TaS (P-6m2), (11-20) slab, 9.8 Å slab by PW91 (remark: doubtful: it includes the strain energy of another functional's geometry) -> surface energy γ 1.05 J/m^2
ordered In<sub>0.4</sub>Ga<sub>0.6</sub>P<sub>0.4</sub>As<sub>0.6</sub> (Imm2), (010) slab, 8.1 Å slab by LAK (remark: doubtful: it includes the strain energy of another functional's geometry) -> surface energy γ 0.71 J/m^2
trigonal RbLi₂H₃ (P3̄m1, trigonal), (112̄0) facet, t_film = 5.0 Å by PBE (remark: doubtful: the cells may differ in a second way, such as a distortion that only some of them made, so their differences needn't come from the stated change) -> surface energy γ -0.03 J/m^2
ZrGeSi (F222), (110) slab, 6.6 Å slab by r2SCAN (remark: doubtful: it includes the strain energy of another functional's geometry) -> surface energy γ 1.87 J/m^2
ordered In<sub>0.5</sub>Ga<sub>0.25</sub>Al<sub>0.25</sub>N (P3m1), (11-20) slab, 5.1 Å slab by r²SCAN+D3(BJ) (remark: doubtful: it includes the strain energy of another functional's geometry) -> surface energy γ 1.80 J/m^2
β-MoGe<sub>2</sub> (I4/mmm), (001) slab, 16.4 Å slab by PBE+rVV10L (remark: doubtful: it includes the strain energy of another functional's geometry) -> surface energy γ 1.70 J/m^2
ordered Ta<sub>0.5</sub>Nb<sub>0.5</sub>C (P4/mmm), (110) slab, 8.9 Å slab by LDA -> surface energy γ 1.90 J/m^2
CdV2O6 (C2/m), (010) surface, 3.6 Å film by r2SCAN -> surface energy γ 0.51 J/m^2